Q: What does HSE give for Ba2RuZnO6 [Fm-3m] (remark: not the ground state; doubtful: the cells may be in different spin or electronic states, so their differences needn't come from the stated change)?
A: The largest spin moment on one atom is 1.277 μB.

Task: estimate the WC result for RuRh2 [Immm].
Answer: density of states within about 0.2 eV of the Fermi level 0.949 states/eV per atom and mean Fermi velocity 4.948 10⁵ m/s